Calculated properties

We ran r2SCAN on Te<sub>Br</sub> in a sheet of nickel dibromide (site fraction 1/24) and found that its net spin moment of the cell is 23 μB and its largest spin moment on one atom is 1.539 μB.

When a neutral H interstitial in K6Si2O7 (P21/c) (30-atom cell) is calculated with PBEsol+D3(BJ), the net spin moment of the cell is 0.992 μB and the largest spin moment on one atom is 0.098 μB.

When V<sub>Sn</sub><sup>×</sup> (site 2 of 2) in tin monocarbide (P6<sub>3</sub>mc) (32-atom host supercell) is calculated with PBEsol (remark: doubtful), the net spin moment of the cell is 0.111 μB and the largest spin moment on one atom is 0.177 μB.

We ran revPBE+D3(BJ) on Ag substituting for Zn (site 5 of 5) in MgZn5O6 (Cm) (1 in 15) and found that its net spin moment of the cell is 1 μB and its largest spin moment on one atom is 0.279 μB.

We ran PBE on Zn<sub>In</sub> in ordered Al<sub>0.5</sub>InGa<sub>0.5</sub>O<sub>3</sub> (P-6m2) (site fraction 1/6) and found that its net spin moment of the cell is 1 μB and its largest spin moment on one atom is 0.089 μB.

When V<sub>Al</sub><sup>×</sup> (site 2 of 4) in ordered In<sub>0.2</sub>Al<sub>0.8</sub>Sb (Cm) (30-atom host supercell) is calculated with PBE (remark: doubtful), the net spin moment of the cell is 0.979 μB.

When a neutral Zn vacancy in MgZnO2 (P3m1) (36-atom cell) is calculated with AM05+U, the net spin moment of the cell is 2 μB and the largest spin moment on one atom is 0.287 μB.

We ran r2SCAN on Fe<sub>Co</sub> (next to 6 Co, 6 Ge and 1 Si) in ordered CoSi<sub>0.25</sub>Ge<sub>0.75</sub> (R3) (-1% biaxial strain in the (0001) plane (cubic {111}), 25% Fe substitution) and found that its net spin moment of the cell is 3 μB and its largest spin moment on one atom is 1.232 μB.

We ran PBE on Sr<sub>Na</sub> in sodium hydride (I4/mmm) (+1% (001) epitaxial strain, dopant fraction 1/16) (remark: doubtful) and found that its net spin moment of the cell is 0.333 μB and its largest spin moment on one atom is 0.029 μB.

We ran r2SCAN on P<sub>C</sub> (next to 1 Si) in HfSiC<sub>2</sub> (P3m1) (site fraction 1/16) and found that its net spin moment of the cell is 0.998 μB and its largest spin moment on one atom is 0.141 μB.

We ran LDA on Bi<sub>Se</sub> (site 4 of 6) in ordered Cd<sub>0.6</sub>Hg<sub>0.2</sub>Zn<sub>0.2</sub>Se (P1) (site fraction 1/20) (remark: doubtful) and found that its net spin moment of the cell is 0.030 μB and its largest spin moment on one atom is 0.010 μB.

When Au<sub>Co</sub> in cobalt blue (CoAl<sub>2</sub>O<sub>4</sub>) (site fraction 1/4) is calculated with LDA+U, the net spin moment of the cell is 2.001 μB and the largest spin moment on one atom is 2.736 μB.

We ran LDA on Mg<sub>Ti</sub><sup>×</sup> in Mg<sub>2</sub>TiGeO<sub>6</sub> (R3) (40-atom host supercell) and found that its net spin moment of the cell is 2 μB and its largest spin moment on one atom is 0.227 μB.

When a neutral Ti vacancy (site 1 of 2) in BaSrTi2O6 (Cm) (30-atom cell) is calculated with PBEsol, the net spin moment of the cell is 4 μB and the largest spin moment on one atom is 0.582 μB.

We ran optB88-vdW on As substituting for S (3-fold site) in PbZnS2 (R3m) (1 in 14) (remark: doubtful) and found that its net spin moment of the cell is 0.481 μB and its largest spin moment on one atom is 0.262 μB.

When Br<sub>Te</sub> (site 1 of 2) in ordered W<sub>0.25</sub>Mo<sub>0.75</sub>Se<sub>1.5</sub>Te<sub>0.5</sub> (P3m1) (site fraction 1/6) is calculated with PBE+D3(BJ) (remark: doubtful), the net spin moment of the cell is 0.250 μB and the largest spin moment on one atom is 0.059 μB.

We ran PW91 on Cu substituting for Co in CoCO3 (R-3c) (1 in 8) (remark: doubtful: the moment doesn't fit the electron count, so bands are partly filled on this k-mesh) and found that its net spin moment of the cell is 3.855 μB and its largest spin moment on one atom is 2.571 μB.

We ran PBE on V<sub>Rb</sub><sup>×</sup> in Rb<sub>3</sub>AuO<sub>2</sub> (rubidium gold oxide) (R-3c) (24-atom host supercell) (remark: doubtful) and found that its net spin moment of the cell is 0.999 μB.

We ran PBE on V<sub>Zn</sub><sup>×</sup> (site 1 of 4) in MgCdZn<sub>4</sub>O<sub>6</sub> (magnesium cadmium zinc oxide) (P3m1) (36-atom host supercell) (remark: doubtful: the moment doesn't fit the electron count, so bands are partly filled on this k-mesh) and found that its net spin moment of the cell is 1.747 μB and its largest spin moment on one atom is 0.302 μB.

We ran optB88-vdW on Zn<sub>Ga</sub> (site 2 of 2) in ScGa<sub>2</sub>AlO<sub>6</sub> (scandium gallium aluminum oxide) (R3) (site fraction 1/8) and found that its net spin moment of the cell is 1 μB and its largest spin moment on one atom is 0.121 μB.

When Hg substituting for In (site 2 of 2) in In2ScGaO6 (R3) (1 in 8) is calculated with PBEsol, the net spin moment of the cell is 1 μB and the largest spin moment on one atom is 0.148 μB.

When V<sub>Mg</sub><sup>×</sup> (site 2 of 2) in ordered Mg<sub>0.5</sub>Cd<sub>0.25</sub>Zn<sub>0.25</sub>O (Pm) (biaxial ε<sub>∥</sub> = +0.8%, (001) plane in the ordered lattice's basis, cell size 32 atoms) is calculated with LDA, the net spin moment of the cell is 1.954 μB and the largest spin moment on one atom is 0.335 μB.

When In<sub>Ge</sub> (site 2 of 3) in ordered Sn<sub>0.5</sub>Ge<sub>1.5</sub>SiN<sub>4</sub> (Pm) (site fraction 1/6) is calculated with PBEsol, the net spin moment of the cell is 0.999 μB and the largest spin moment on one atom is 0.161 μB.

When Ce substituting for Y in YIn2AlO6 (R3) (25% Ce) is calculated with optB86b-vdW+U, the net spin moment of the cell is 1 μB and the largest spin moment on one atom is 0.984 μB.

When Cl<sub>O</sub> (site 2 of 2) in BaSr<sub>2</sub>Ti<sub>3</sub>O<sub>9</sub> (barium strontium titanium oxide) (P-3m1) (site fraction 1/18) is calculated with HSE06 (remark: doubtful), the net spin moment of the cell is 0.500 μB and the largest spin moment on one atom is 0.110 μB.

We ran PBE on Sb substituting for Ni in NiO (R-3m) (1 in 14) (remark: doubtful: the moment doesn't fit the electron count, so bands are partly filled on this k-mesh) and found that its net spin moment of the cell is 1.647 μB and its largest spin moment on one atom is 1.348 μB.

When Pb<sub>Sb</sub> (site 2 of 2) in a sheet of GeSb<sub>2</sub>SeTe<sub>3</sub> (+1% in-plane biaxial strain, 1 in 8 substituted) is calculated with PBEsol (remark: doubtful), the net spin moment of the cell is 0.171 μB and the largest spin moment on one atom is 0.015 μB.

We ran PBEsol on Ba<sub>K</sub> (9-fold site) in K<sub>4</sub>HgP<sub>2</sub> (potassium mercury phosphide) (R-3m) (6.25% Ba doping, +0.8% biaxial strain in the (0001) plane) (remark: doubtful: the moment doesn't fit the electron count, so bands are partly filled on this k-mesh) and found that its net spin moment of the cell is 0.750 μB and its largest spin moment on one atom is 0.018 μB.

When F substituting for O (next to 4 Mg and 2 Zn) in Mg5ZnO6 (C2/m) (1 in 12) is calculated with PBE0 (remark: doubtful), the net spin moment of the cell is 0.000 μB and the largest spin moment on one atom is 0.000 μB.

We ran PBE on Pd<sub>Co</sub> in Mg<sub>2</sub>CoO<sub>4</sub> (magnesium cobalt oxide) (Fd-3m) (site fraction 1/4) (remark: doubtful) and found that its net spin moment of the cell is 7.001 μB and its largest spin moment on one atom is 3.030 μB.

We ran vdW-DF2 on V<sub>Sr</sub><sup>×</sup> in perovskite strontium chromite (40-atom host supercell) and found that its net spin moment of the cell is 0.230 μB and its largest spin moment on one atom is 1.407 μB.

When Ge substituting for Al in AgAlTe2 (I-42d) (1 in 10) is calculated with LDA (remark: doubtful), the net spin moment of the cell is 0.193 μB and the largest spin moment on one atom is 0.023 μB.